Calculated properties

- bare monoclinic HfO2(-111), band of the symmetric C-H stretch of CH3 bonded to Si (3 modes per cell) at the reacting site after the step SiMe3(NMe2) → SiMe3* + NMe2*, 1.3 nm² cell: rev-vdW-DF2 (remark: the product may have lower forms) mean length of the bonds involved in the stretch 1.103 Å
- α-Al2O3 in R-3c, N on O's site, charge 0, spin 1/2, about C2 symmetry, nucleus: Al with 5 O at 1.86 to 2.00 Å and 1 N at 1.89 Å, 1.89 Å from the atom with the most spin, mean of 2 alike: HSE06 hybrid DFT (remark: the isotropic part lacks core polarization) isotropic component of the aluminum-27 hyperfine interaction -20.3 MHz, axial part b of the aluminum-27 hyperfine interaction (A∥ = A_iso + 2b) 1.70 MHz
- polar Pca2₁ Hf0.5Zr0.5O2 with cation-site fractions of 6.25% Ga and 6.25% Ta, σ = 0, single SQS configuration, Hf14Zr14Ga2Ta2O64: r²SCAN+rVV10 volume per cation site 33.19 Å3, mean anion polar displacement (fluorite reference) 0.262 Å
- F/SiO2(0001) (α-quartz, F coverage 9.7 nm⁻²), etch step (*O)SiF3 + FNO(g) → *ONO + SiF4(g) (FNO breaking the last Si-O back bond; once the site has reacted with 1 HF), periodic slab with a lateral area of 1.44 nm²: r²SCAN+rVV10 change in supercell dipole along the outward surface normal, from the pre-reaction surface to the post-reaction surface free of gaseous products 0.23 e Å
- Mo-for-Ru substitution in amorphous Ru70Ta30, averaged over sites: RPBE on r²SCAN geometries (remark: not checked against measurements; a learned potential made the glass; some hops differ from the host atom's; sites were chosen for an easy hop of the host's atom) solute–vacancy binding energy for an adjacent Ru vacancy (positive = attraction) 0.13 eV
- gas-phase AsH2⁺ production via e⁻ + AsH2(SiH3) → AsH2⁺ + SiH3 + 2e⁻: PBE0-D3(BJ)//ωB97X-D3(BJ) (remark: not checked against measurements) reaction threshold energy from thermochemistry at 0 K 12.22 eV
- reaction of RuCl4 with CH3OH to form Ru(CH3O)Cl3 and HCl in the gas phase: ωB97X-D3(BJ) H-Cl distance (new bond, second product) 1.28 Å, Mayer bond order between the newly bonded H and Cl atoms in the second product 0.99
- Ru(C5H7O2)3 at the bare W(110) surface, molecular adsorption, coverage 0.67 nm⁻²: r²SCAN+rVV10 (remark: this method missed its lab check; partly dissociated, with a bond stretched by over 18%; at best metastable, as a reacted form is lower in r2SCAN+rVV10) energy of adsorption, negative when adsorption is favorable -6.57 eV
- gaseous Co(NH2)2, name: diamidocobalt: ωB97M-V//ωB97X-D3(BJ) cobalt 3d content of the orbital containing the added electron in the relaxed negative ion 54 %, cobalt 4s content of the orbital containing the added electron in the relaxed negative ion 39 %, RMS radius of the excess-electron orbital in the relaxed anion 1.6 Å
- indium gallium zinc oxide (ZnInGaO4) in R3m, No. 160, Ge_Zn: r²SCAN with HSE06 band edges (remark: a further charge may be stable) highest stable charge state 2 e, lower end of the stable charge-state range 0.00 e
- silicon-I, Tc_Si, charge +1, spin 1, about Td symmetry, nucleus: Tc with 4 Si at 2.41 to 2.42 Å, part of the defect and with the most spin: DD-PBE0 on HSE06 geometries (remark: transition-metal guests' couplings missed their lab check; not fully relaxed; the orbital term is left out, and may be large) isotropic ⁹⁹Tc hyperfine coupling a -122 MHz, axial ⁹⁹Tc hyperfine coupling b (A∥ = a + 2b) 0.00 MHz
- F⁻-induced Si–Si bond scission in the silicon model cluster SiH2F–SiH3 in water, microsolvated by 3 extra waters, 1 mol/L etchant, associative route: PBE0-D3(BJ)/SMD//B3LYP-D4 (remark: this method missed its lab check) Gibbs free energy of association of the separated reactants into the reactant complex at 25 °C 29.5 kJ mol⁻¹, free-energy difference at 25 °C (first intermediate, an adduct, minus separated reactants) 5.3 kJ mol⁻¹, ΔG(separated reactants → TS2) for Si–Si bond cleavage at 25 °C 65.1 kJ mol⁻¹, free energy of intermediate 2, with the bond cleaved and a new group on the centre, relative to the isolated reactants at 25 °C 59.5 kJ mol⁻¹, Gibbs free energy change ΔG from the free reactants to the 3rd intermediate (bond broken, central atom bearing a new group) at 25 °C 51.6 kJ mol⁻¹, ΔG‡ of TS4 measured from the separated reactants at 25 °C (step with 2 H transfers) 51.9 kJ mol⁻¹
- zirconium disilicide (ZrSi2) in Cmcm, No. 63, 0.2 at% Zr above stoichiometry: PBEsol + transition-state theory with r²SCAN vibrations (remark: the same calculation in r2SCAN missed its lab check on diffusion in compounds; a lower path may exist) -d ln D/d(1/kBT) at 300 °C, D being the net-transport (not tracer) diffusivity of Si along a 1.39 eV, log₁₀(Da / cm² s⁻¹) for net Si transport at 100 °C (non-tracer) -21.2, log₁₀(Da / cm² s⁻¹) for net Si transport at 300 °C (non-tracer) -14.6, log₁₀(Da / cm² s⁻¹) for net Si transport at 400 °C (non-tracer) -12.8
- the gas-phase reaction WO2Cl2 → WOCl2 + O: ωB97M(2)//PBE0-D3(BJ) (remark: not checked against measurements; a ground state's spin is unsure) bond dissociation enthalpy at 298 K 692.3 kJ mol⁻¹
- an isolated pair of neutral N and S atoms, lowest electronic state found, head-on collision, by centre-of-mass energy: scalar-relativistic Hartree-Fock (remark: not checked against measurements) r_min(E = 1000 eV) 0.3181 Å, r_min(E = 3000 eV) 0.1877 Å
- vacuum-separated ZrO2 (110) slab containing 6 cation planes and constructed from the tetragonal structure (space group P42/nmc), Miller indices referred to a 3.6 × 3.6 × 5.2 Å cell, under +3% biaxial strain, clean surfaces, symmetry-constrained: r²SCAN+rVV10 (remark: not checked against measurements) energy of the corresponding bulk at the same strain with respect to unstrained monoclinic (P21/c) bulk 132.1 meV per cation